Relaxed structures from a DFT study of interstitial C near the interface of SiO2 on 4H-SiC(1-100)

They can include metastable forms and reference structures, such as a clean host or a free molecule. Learned potentials proposed many of the starting structures, and made any amorphous part.

A periodic cell (C81H4O69Si112, charge +1, net moment 1 μB), relaxed in r2SCAN:
266
Lattice="12.3112 0 0 0 10.0772 0 -0.1149 0.7693 25.09" pbc="T T T"
C 4.63 7.196 0.107
Si 7.659 5.155 0.217
Si 4.54 5.283 0.161
C 1.482 7.188 0.239
H 3.043 10.045 0.17
Si 1.489 5.299 0.312
C 7.76 7.076 0.262
Si 10.759 5.138 0.38
C 10.764 7.028 0.381
Si 6.099 2.7 1.14
Si 3.034 2.792 1.125
C 6.091 4.591 1.055
Si 3.066 7.774 1.105
Si 6.147 7.779 1.076
Si 12.304 2.658 1.175
C 0.005 4.543 1.189
C 9.171 4.554 1.169
C 3.048 4.688 1.186
Si 9.235 7.777 1.215
Si 12.298 7.775 1.206
C 3.052 9.642 1.193
C 6.174 9.661 1.152
C 9.204 9.67 1.188
C 12.237 9.651 1.205
Si 9.203 2.714 1.262
Si 1.508 0.205 2.047
Si 4.598 0.215 2.025
C 1.539 2.098 2.042
C 4.559 2.114 2.014
Si 7.666 0.201 2.094
Si 10.733 0.2 2.117
C 7.639 2.096 2.073
C 10.757 2.092 2.099
Si 6.115 5.231 2.885
Si 9.191 5.228 2.943
Si 3.055 5.263 2.948
C 6.141 7.131 2.87
C 3.063 7.152 2.909
Si 12.294 5.212 2.962
C 9.218 7.126 2.959
C 12.292 7.113 2.958
Si 1.522 2.717 3.826
Si 4.576 2.721 3.807
Si 7.656 2.717 3.838
C 4.592 4.611 3.813
C 7.65 4.607 3.814
C 10.739 4.604 3.835
Si 1.525 7.759 3.83
Si 4.6 7.766 3.795
Si 7.663 7.752 3.822
C 1.509 9.646 3.828
C 4.601 9.653 3.809
Si 10.752 2.715 3.856
C 1.523 4.607 3.85
Si 10.757 7.747 3.857
C 7.673 9.637 3.852
C 10.744 9.633 3.87
Si -0.022 0.196 4.736
Si 3.054 0.196 4.709
Si 6.127 0.199 4.717
Si 9.208 0.194 4.746
C -0.019 2.093 4.726
C 3.052 2.091 4.712
C 6.118 2.092 4.702
C 9.205 2.091 4.729
Si 1.514 5.237 5.625
Si 4.593 5.238 5.592
Si 7.663 5.236 5.598
Si 10.744 5.236 5.613
C 1.52 7.131 5.614
C 4.6 7.134 5.582
C 7.673 7.129 5.597
C 10.752 7.125 5.624
Si -0.027 2.716 6.498
Si 3.048 2.715 6.483
Si 6.128 2.715 6.471
Si 9.212 2.715 6.503
C 3.058 4.605 6.506
C 6.124 4.602 6.477
C 9.209 4.604 6.495
C 12.276 4.605 6.511
Si -0.024 7.752 6.515
Si 3.062 7.752 6.495
Si 6.136 7.756 6.482
Si 9.211 7.754 6.503
C -0.023 9.639 6.51
C 3.053 9.64 6.489
C 6.136 9.643 6.49
C 9.217 9.641 6.515
C 4.594 2.087 7.341
C 1.503 2.087 7.373
C 7.668 2.089 7.366
C 10.755 2.096 7.408
Si 1.512 10.27 7.39
Si 4.593 10.269 7.368
Si 7.675 10.273 7.384
Si 10.755 10.274 7.409
Si 6.126 5.234 8.246
Si 3.059 5.231 8.294
Si 9.212 5.237 8.275
Si 12.269 5.234 8.294
C -0.031 7.126 8.3
C 3.066 7.125 8.281
C 6.15 7.126 8.252
C 9.215 7.129 8.279
Si 1.493 2.705 9.141
Si 4.596 2.713 9.094
Si 7.667 2.715 9.133
C 7.66 4.602 9.113
C 4.602 9.624 9.136
Si 10.76 2.719 9.195
C 1.494 4.594 9.165
C 4.614 4.601 9.181
C 10.731 4.61 9.225
Si 1.519 7.749 9.169
Si 4.626 7.74 9.154
Si 7.68 7.756 9.163
Si 10.736 7.754 9.196
C 1.507 9.636 9.17
C 7.685 9.642 9.158
C 10.762 9.643 9.189
C 3.057 2.052 9.929
C 6.116 2.076 9.974
C 9.201 2.084 10.035
Si 3.065 10.233 10.027
Si 6.134 10.27 10.012
C -0.011 2.102 10.123
Si -0.018 10.274 10.102
Si 9.223 10.276 10.063
Si 1.489 5.241 10.933
Si 7.649 5.245 10.857
C 1.523 7.13 10.946
C 4.671 7.121 10.939
C 7.685 7.139 10.947
Si 4.648 5.228 10.995
Si 10.729 5.26 11.031
C 10.717 7.151 11.005
Si 3.04 2.707 11.626
Si 6.064 2.684 11.722
Si 9.226 2.684 11.799
C 3.039 4.592 11.76
C 9.117 4.564 11.8
Si 3.115 7.701 11.791
Si -0.024 7.765 11.828
Si 6.179 7.804 11.846
C 3.079 9.573 11.811
C 6.145 9.682 11.78
Si -0.01 2.76 11.938
C 6.213 4.554 11.875
C -0.042 4.651 11.944
Si 9.182 7.817 11.889
C -0.014 9.628 11.898
C 9.229 9.694 11.853
C 4.52 2.093 12.604
C 1.617 2.052 12.666
C 7.604 2.115 12.658
C 10.736 2.085 12.735
Si 1.571 10.225 12.712
Si 4.596 10.279 12.674
Si 7.661 10.318 12.7
Si 10.77 10.287 12.816
O 8.711 4.932 13.167
O 3.296 6.923 13.237
O 12.242 7.107 13.328
Si 7.154 4.46 13.538
Si 2.996 5.336 13.471
O 6.388 7.481 13.469
O 8.978 7.548 13.516
Si 0.084 5.51 13.637
H 10.667 2.481 13.758
O 7.345 2.835 13.887
O 2.123 2.527 13.96
Si 3.768 2.773 14.144
H 4.635 9.822 14.077
O 1.567 5.248 14.209
O 1.722 9.745 14.247
O 7.618 9.702 14.209
O 4.012 4.399 14.338
Si 7.66 8.069 14.354
O 10.825 9.827 14.385
O 11.377 5.086 14.81
O 6.657 5.105 14.889
O 4.214 2.051 15.489
O 2.797 7.733 15.686
Si 1.763 8.989 15.677
O 7.649 7.771 15.94
Si 11.188 9.381 15.91
O 0.24 8.499 15.958
O 11.04 3.053 16.413
Si 11.333 4.648 16.37
Si 6.1 5.138 16.409
O 5.055 6.373 16.447
O 9.963 8.608 16.587
O 11.492 0.572 16.849
Si 3.968 7.5 16.796
O 2.28 10.055 16.796
Si 4.203 2.8 16.929
O 5.49 3.75 16.969
O 2.953 3.817 17.073
O 0.447 4.895 17.138
O 10.11 5.391 17.1
O 4.628 8.989 17.064
Si 8.517 8.305 17.245
O 7.405 5.255 17.304
Si 11.694 2.013 17.469
O 0.936 2.388 17.717
Si 3.613 10.104 17.739
Si 1.537 3.892 17.83
O 4.185 1.534 17.941
O 7.806 9.607 17.948
Si 8.795 5.496 18.037
O 3.166 7.086 18.15
O 8.693 7.109 18.361
O 11.015 2.185 18.92
O 8.881 4.335 19.183
O 3.278 9.53 19.22
O 1.838 4.303 19.361
Si 3.429 7.931 19.512
Si 8.046 10.156 19.489
O 9.631 9.758 19.606
O 7.907 1.736 19.782
O 4.984 7.604 19.849
O 11.883 8.199 20.217
Si 8.559 3.195 20.326
O 7.03 9.261 20.436
Si 11.29 2.173 20.519
O 2.262 7.537 20.546
Si 10.8 9.353 20.645
Si 1.228 4.34 20.856
O 11.597 0.648 20.986
O 0.192 3.11 21.013
O 0.441 5.756 21.028
Si 0.729 7.353 21.027
Si 6.088 8.009 20.971
O 9.905 2.753 21.12
O 6.938 6.658 21.321
O 7.755 4.111 21.45
O 2.446 4.135 21.941
O 9.897 8.833 21.873
Si 7.824 5.579 22.15
O 5.066 8.284 22.202
O 9.322 6.289 22.26
O 0.629 7.914 22.537
Si 9.554 7.742 22.963
O 7.146 8.783 23.224
O 2.881 9.084 23.199
Si 2.748 4.503 23.484
Si 4.452 8.938 23.527
Si 1.364 8.813 23.646
O 7.395 5.473 23.733
O 0.709 10.312 23.679
O 5.022 10.476 23.671
O 4.107 5.402 23.754
O 10.481 0.883 23.893
O 7.67 1.012 23.884
O 1.468 5.428 23.904
C 7.922 8.17 23.93
H 10.679 5.499 24.056
O 10.703 8.114 24.07
Si 6.168 1.13 24.54
Si 11.966 1.056 24.574
Si 9.087 1.269 24.621
O 2.853 3.262 24.573
O -0.103 2.672 24.783
O 5.926 2.735 24.754
O 9.132 2.885 24.84

A periodic cell (C81H4O69Si112), relaxed in r2SCAN:
266
Lattice="12.3112 0 0 0 10.0772 0 -0.1149 0.7693 25.09" pbc="T T T"
C 10.659 7.009 0.103
C 4.571 7.196 0.148
Si 4.501 5.297 0.195
C 1.455 7.171 0.233
H 3.017 10.026 0.173
Si 10.722 5.119 0.307
Si 7.598 5.19 0.255
Si 1.462 5.285 0.305
C 7.636 7.112 0.347
Si 2.999 2.785 1.129
C 6.048 4.597 1.085
Si 12.201 7.74 1.064
Si 3.022 7.768 1.113
Si 9.211 7.755 1.143
Si 6.059 2.714 1.166
Si 9.157 2.725 1.246
Si 12.261 2.662 1.151
C 9.133 4.578 1.152
C 12.269 4.556 1.169
C 3.007 4.677 1.195
Si 6.048 7.779 1.161
C 3.004 9.639 1.202
C 12.178 9.628 1.174
C 6.114 9.67 1.165
C 9.159 9.659 1.174
Si 1.453 0.191 2.032
Si 4.545 0.217 2.037
C 1.488 2.091 2.027
C 4.516 2.115 2.027
Si 7.625 0.196 2.091
Si 10.687 0.196 2.096
C 7.606 2.099 2.075
C 10.714 2.095 2.078
Si 6.071 5.234 2.91
Si 9.161 5.235 2.932
Si 12.248 5.217 2.939
C 3.016 7.149 2.917
C 6.081 7.133 2.925
C 9.183 7.131 2.917
C 12.223 7.116 2.877
Si 3.011 5.262 2.954
Si 1.476 2.717 3.816
Si 4.534 2.721 3.815
Si 7.623 2.719 3.839
Si 10.714 2.716 3.842
C 1.474 4.609 3.841
C 4.548 4.61 3.823
C 7.619 4.612 3.812
C 10.701 4.603 3.824
Si 10.716 7.747 3.822
Si 1.463 7.756 3.793
Si 4.545 7.766 3.821
Si 7.633 7.754 3.814
C 1.458 9.644 3.817
C 4.554 9.654 3.82
C 7.634 9.639 3.85
C 10.702 9.635 3.854
Si 3.005 0.195 4.705
Si 6.089 0.199 4.717
Si 9.172 0.194 4.739
Si 12.246 0.195 4.725
C 3.004 2.092 4.708
C 6.082 2.094 4.7
C 9.171 2.092 4.725
C 12.25 2.092 4.718
Si 1.473 5.237 5.617
Si 4.555 5.238 5.599
Si 7.634 5.238 5.597
Si 10.712 5.236 5.603
C 1.472 7.132 5.593
C 4.559 7.135 5.599
C 7.646 7.131 5.592
C 10.718 7.128 5.602
Si 3.009 2.715 6.481
Si 6.096 2.715 6.47
Si 9.182 2.716 6.502
Si 12.248 2.717 6.493
C 3.019 4.606 6.504
C 6.094 4.604 6.474
C 9.18 4.606 6.491
C 12.241 4.606 6.505
Si 3.018 7.752 6.491
Si 6.107 7.756 6.482
Si 9.183 7.755 6.497
Si 12.25 7.753 6.502
C 3.012 9.641 6.487
C 6.103 9.643 6.489
C 9.185 9.643 6.511
C 12.25 9.641 6.502
C 4.559 2.088 7.335
C 1.466 2.089 7.37
C 7.638 2.09 7.363
C 10.723 2.098 7.406
Si 1.475 10.272 7.385
Si 4.559 10.269 7.363
Si 7.645 10.273 7.383
Si 10.724 10.276 7.406
Si 6.102 5.234 8.244
Si 3.029 5.232 8.292
Si 9.189 5.238 8.273
Si 12.241 5.235 8.289
C 3.035 7.127 8.28
C 6.127 7.127 8.254
C 9.191 7.131 8.278
C 12.25 7.128 8.292
Si 1.463 2.706 9.14
Si 4.571 2.713 9.09
Si 7.644 2.716 9.133
C 7.636 4.604 9.107
C 4.575 9.625 9.132
Si 10.732 2.722 9.198
C 1.467 4.597 9.161
C 4.588 4.603 9.175
C 10.71 4.614 9.22
Si 4.603 7.741 9.153
Si 1.49 7.752 9.164
Si 7.657 7.757 9.169
Si 10.711 7.757 9.197
C 1.478 9.638 9.166
C 7.661 9.641 9.157
C 10.737 9.646 9.189
C 3.03 2.055 9.922
C 6.09 2.078 9.967
C 9.177 2.085 10.032
Si 3.039 10.235 10.02
Si 6.11 10.27 10.008
C -0.035 2.106 10.125
Si -0.042 10.279 10.102
Si 9.199 10.279 10.063
Si 1.47 5.243 10.929
Si 7.637 5.243 10.856
C 1.503 7.134 10.942
C 4.657 7.123 10.942
Si 4.637 5.23 10.991
Si 10.709 5.266 11.028
C 7.669 7.14 10.961
C 10.699 7.159 11.01
Si 3.023 2.708 11.619
Si 6.056 2.685 11.72
Si 9.2 2.689 11.804
C 3.023 4.594 11.75
C 9.116 4.566 11.777
Si 3.098 7.704 11.781
Si -0.041 7.771 11.827
C 3.06 9.575 11.805
C 6.127 9.681 11.778
Si -0.028 2.762 11.947
C 6.198 4.559 11.87
C 12.255 4.657 11.942
Si 6.167 7.809 11.868
Si 9.164 7.823 11.905
C -0.028 9.635 11.903
C 9.21 9.7 11.857
C 4.505 2.095 12.586
C 7.593 2.123 12.635
C 1.605 2.062 12.665
C 10.722 2.091 12.737
Si 1.562 10.237 12.709
Si 4.579 10.283 12.662
Si 7.637 10.338 12.689
Si 10.753 10.293 12.816
O 8.702 4.954 13.148
O 3.28 6.925 13.228
O 12.233 7.11 13.329
Si 7.162 4.454 13.529
Si 2.99 5.335 13.458
O 6.39 7.524 13.508
O 8.97 7.58 13.545
Si 0.082 5.512 13.629
H 10.646 2.488 13.76
O 7.306 2.841 13.89
O 2.127 2.536 13.964
Si 3.776 2.778 14.125
H 4.613 9.829 14.066
O 1.565 5.252 14.205
O 7.607 9.75 14.213
O 4.019 4.406 14.321
O 1.738 9.778 14.254
Si 7.666 8.124 14.393
O 10.829 9.807 14.384
O 11.393 5.084 14.82
O 6.707 5.129 14.886
O 4.264 2.058 15.461
O 2.863 7.763 15.661
Si 1.815 9.008 15.673
Si 11.251 9.385 15.899
O 7.708 7.898 16.006
O 0.299 8.496 15.951
Si 11.376 4.67 16.384
Si 6.157 5.154 16.4
O 5.129 6.402 16.419
O 11.069 3.081 16.467
O 10.062 8.625 16.655
O 11.597 0.604 16.783
Si 4.045 7.53 16.757
O 2.335 10.053 16.816
Si 4.251 2.81 16.896
O 2.98 3.805 17.001
O 5.526 3.775 16.962
O 4.706 9.021 17.016
O 0.498 4.92 17.138
O 10.165 5.431 17.115
O 7.46 5.269 17.305
Si 8.616 8.353 17.323
Si 11.739 2.015 17.481
Si 3.69 10.111 17.73
O 0.961 2.43 17.783
Si 1.602 3.922 17.815
O 4.236 1.553 17.921
Si 8.846 5.511 18.047
O 3.259 7.109 18.114
O 8.075 9.664 18.158
O 8.746 7.116 18.399
O 11.025 2.063 18.928
O 8.954 4.339 19.182
O 3.423 9.517 19.218
O 2.002 4.361 19.318
Si 3.582 7.912 19.49
Si 8.162 10.176 19.733
O 5.153 7.549 19.753
O 8.067 1.774 19.965
O 12.101 8.261 20.223
O 9.627 9.605 20.192
Si 8.708 3.281 20.416
Si 11.41 2.186 20.504
O 2.429 7.482 20.521
O 6.991 9.371 20.557
Si 1.359 4.365 20.801
O 0.343 3.122 20.88
Si 11.057 9.336 20.897
O 11.767 0.704 21.035
O 0.538 5.758 20.964
Si 0.902 7.339 21.016
Si 6.082 8.062 20.995
O 10.089 2.855 21.154
O 7.059 6.823 21.448
O 7.996 4.296 21.521
O 2.525 4.154 21.934
O 4.835 8.36 22.007
Si 7.976 5.755 22.264
O 10.805 8.728 22.365
O 9.444 6.48 22.571
O 0.856 7.796 22.558
O 2.929 9.18 23.304
Si 9.983 7.828 23.364
O 8.58 8.71 23.436
Si 2.76 4.5 23.496
O 6.468 8.715 23.496
Si 4.538 8.955 23.515
Si 1.432 8.807 23.662
O 0.644 10.251 23.663
O 4.938 10.571 23.669
O 4.097 5.42 23.78
O 7.376 5.549 23.769
O 10.431 0.881 23.888
O 7.597 1.009 23.893
O 1.448 5.381 23.909
H 10.693 5.24 24.079
C 7.494 8.42 24.096
Si 11.928 1.042 24.556
Si 6.096 1.169 24.552
Si 9.029 1.26 24.616
O 2.855 3.253 24.575
O 12.181 2.657 24.761
O 5.895 2.775 24.771
O 9.075 2.878 24.828

A periodic cell (C81H4O69Si112, charge -2), relaxed in r2SCAN:
266
Lattice="12.3112 0 0 0 10.0772 0 -0.1149 0.7693 25.09" pbc="T T T"
C 4.594 7.192 0.123
Si 7.619 5.203 0.188
Si 4.519 5.289 0.174
C 7.71 7.092 0.177
C 1.435 7.174 0.248
H 3.002 10.026 0.169
Si 1.446 5.29 0.305
Si 10.706 5.143 0.364
C 10.722 7.025 0.367
C 6.051 4.572 1.048
Si 6.161 7.773 1.038
Si 6.058 2.701 1.131
Si 2.998 2.787 1.125
Si 3.035 7.763 1.093
Si 9.155 7.779 1.124
C 6.123 9.666 1.149
Si 9.149 2.706 1.226
Si 12.255 2.653 1.167
C 9.127 4.547 1.156
C 12.273 4.533 1.177
C 3.007 4.68 1.18
Si 12.238 7.755 1.195
C 3.007 9.633 1.195
C 12.188 9.64 1.205
C 9.154 9.671 1.181
Si 1.464 0.193 2.034
Si 4.561 0.205 2.01
C 1.495 2.088 2.033
C 4.514 2.104 2.013
Si 7.625 0.19 2.077
Si 10.675 0.191 2.099
C 7.594 2.09 2.067
C 10.708 2.085 2.087
Si 6.091 5.226 2.856
Si 9.159 5.227 2.912
Si 12.26 5.203 2.946
Si 3.025 5.255 2.937
C 3.034 7.142 2.905
C 6.12 7.12 2.85
C 9.196 7.118 2.92
C 12.265 7.103 2.957
Si 1.487 2.708 3.814
Si 4.543 2.712 3.793
Si 7.622 2.713 3.82
Si 10.714 2.708 3.837
C 1.491 4.597 3.843
C 4.564 4.601 3.804
C 7.622 4.6 3.804
C 10.708 4.594 3.826
Si 1.497 7.748 3.814
Si 7.647 7.739 3.776
Si 10.718 7.733 3.824
Si 4.586 7.753 3.766
C 1.475 9.636 3.823
C 4.568 9.643 3.803
C 7.64 9.626 3.842
C 10.709 9.623 3.861
Si 3.025 0.185 4.692
Si 6.1 0.186 4.699
Si 9.174 0.183 4.726
Si 12.255 0.183 4.719
C 3.017 2.081 4.705
C 6.085 2.082 4.694
C 9.171 2.082 4.721
C 12.257 2.082 4.716
Si 1.489 5.227 5.611
Si 4.572 5.23 5.573
Si 7.641 5.23 5.576
Si 10.72 5.228 5.593
C 1.499 7.122 5.608
C 4.582 7.126 5.569
C 7.656 7.122 5.579
C 10.729 7.118 5.609
Si 3.021 2.706 6.469
Si 6.103 2.705 6.454
Si 9.186 2.707 6.487
Si 12.257 2.707 6.483
C 3.037 4.596 6.497
C 6.103 4.594 6.466
C 9.187 4.596 6.485
C 12.253 4.597 6.503
Si 3.046 7.743 6.477
Si 6.121 7.746 6.46
Si 9.191 7.744 6.483
Si 12.264 7.743 6.495
C 3.029 9.632 6.482
C 6.114 9.634 6.482
C 9.194 9.633 6.507
C 12.264 9.631 6.502
C 4.568 2.078 7.332
C 1.476 2.08 7.366
C 7.643 2.08 7.358
C 10.73 2.088 7.401
Si 1.49 10.261 7.374
Si 4.573 10.258 7.352
Si 7.654 10.262 7.369
Si 10.734 10.264 7.395
Si 6.111 5.224 8.229
C 6.136 7.117 8.243
Si 3.043 5.223 8.279
Si 9.197 5.228 8.259
Si 12.252 5.226 8.28
C 3.053 7.117 8.273
C 9.201 7.121 8.27
C 12.265 7.118 8.29
Si 1.474 2.696 9.131
Si 4.579 2.703 9.081
Si 7.65 2.705 9.12
C 7.645 4.594 9.1
Si 4.615 7.731 9.141
C 4.585 9.615 9.128
Si 10.739 2.711 9.187
C 1.479 4.587 9.156
C 4.598 4.592 9.171
C 10.718 4.604 9.215
Si 1.505 7.742 9.153
Si 7.667 7.747 9.152
Si 10.723 7.748 9.183
C 1.492 9.628 9.163
C 7.671 9.632 9.15
C 10.749 9.637 9.185
C 3.039 2.046 9.921
C 6.098 2.068 9.962
C 9.184 2.076 10.025
Si 3.05 10.225 10.015
Si 6.12 10.26 9.997
C -0.026 2.097 10.121
Si -0.029 10.269 10.096
Si 9.209 10.269 10.052
Si 7.644 5.232 10.844
Si 1.48 5.233 10.921
C 1.516 7.125 10.937
C 4.663 7.111 10.935
C 7.678 7.131 10.943
Si 4.644 5.217 10.981
Si 10.717 5.255 11.019
C 10.71 7.148 11
Si 3.029 2.695 11.617
Si 6.063 2.673 11.711
C 3.029 4.585 11.75
Si 9.206 2.679 11.794
C 9.121 4.556 11.772
Si 3.108 7.696 11.779
Si -0.031 7.763 11.816
Si 6.174 7.798 11.842
C 3.071 9.566 11.806
C 6.137 9.671 11.768
C 9.221 9.69 11.848
Si -0.019 2.749 11.939
C 6.206 4.546 11.86
C -0.048 4.646 11.937
Si 9.174 7.813 11.883
C -0.015 9.624 11.903
C 4.513 2.086 12.586
C 7.6 2.111 12.63
C 1.612 2.043 12.668
C 10.728 2.083 12.727
Si 1.575 10.212 12.724
Si 4.592 10.273 12.658
Si 7.647 10.322 12.679
Si 10.763 10.284 12.809
O 8.704 4.938 13.145
O 3.279 6.926 13.237
O 12.243 7.103 13.319
Si 7.16 4.444 13.521
Si 2.993 5.333 13.456
O 6.389 7.499 13.475
O 8.976 7.559 13.518
Si 0.084 5.506 13.623
H 10.654 2.477 13.751
O 7.309 2.83 13.885
O 2.134 2.526 13.964
Si 3.781 2.774 14.124
H 4.634 9.823 14.063
O 1.567 5.242 14.199
O 7.614 9.719 14.198
O 4.019 4.402 14.316
O 1.764 9.717 14.261
Si 7.663 8.089 14.36
O 10.841 9.821 14.383
O 11.39 5.099 14.815
O 6.676 5.124 14.862
O 4.261 2.068 15.466
Si 1.806 8.985 15.714
O 2.826 7.716 15.783
Si 11.214 9.387 15.911
O 7.675 7.815 15.953
O 0.271 8.508 15.97
O 11.08 3.068 16.41
Si 11.373 4.662 16.377
Si 6.159 5.165 16.393
O 5.133 6.414 16.429
O 9.988 8.628 16.601
O 11.532 0.592 16.823
O 2.322 10.06 16.825
Si 4.248 2.829 16.899
Si 4.06 7.534 16.853
O 2.994 3.844 17.015
O 5.53 3.783 16.951
O 4.691 9.05 17.017
O 0.496 4.905 17.129
O 10.173 5.409 17.128
O 7.487 5.245 17.256
Si 8.543 8.327 17.279
Si 11.744 2.025 17.459
O 0.993 2.396 17.668
Si 1.595 3.898 17.804
Si 3.677 10.129 17.752
O 4.22 1.578 17.92
O 7.854 9.608 18.022
Si 8.842 5.5 18.054
O 3.406 7.13 18.268
O 8.732 7.108 18.363
O 11.093 2.207 18.912
O 8.924 4.335 19.184
O 3.413 9.582 19.243
O 1.932 4.278 19.33
Si 3.702 8.005 19.639
O 9.754 9.787 19.588
Si 8.147 10.151 19.577
O 8.002 1.749 19.802
O 5.265 7.782 19.927
O 12.054 8.271 20.157
Si 8.621 3.208 20.36
Si 11.365 2.191 20.517
O 2.429 7.593 20.568
O 7.219 9.312 20.606
Si 10.914 9.358 20.642
Si 1.308 4.372 20.823
O 0.569 5.811 20.931
O 11.692 0.677 20.981
O 0.258 3.156 20.977
Si 0.881 7.41 20.987
O 9.993 2.78 21.12
Si 6.25 8.094 21.339
O 6.898 6.564 21.359
O 7.825 4.097 21.476
O 10.036 8.784 21.833
O 2.493 4.151 21.933
O 4.778 8.332 22.106
Si 7.867 5.583 22.198
O 9.345 6.315 22.233
O 0.711 7.907 22.504
Si 9.5 7.805 22.989
O 6.847 8.479 23.05
O 2.834 9.197 23.34
Si 2.744 4.509 23.492
Si 4.42 8.94 23.543
Si 1.323 8.818 23.672
O 0.625 10.297 23.67
O 4.982 10.484 23.67
O 7.6 0.98 23.844
O 4.091 5.405 23.764
O 7.404 5.366 23.757
C 7.95 8.229 23.834
O 10.432 0.867 23.872
O 1.444 5.413 23.895
O 10.762 8.029 24.035
H 10.63 5.455 24.058
Si 6.127 1.125 24.535
Si 11.898 1.041 24.575
Si 9.018 1.197 24.597
O 2.826 3.257 24.569
O 5.884 2.732 24.749
O 12.161 2.657 24.779
O 9.07 2.827 24.827
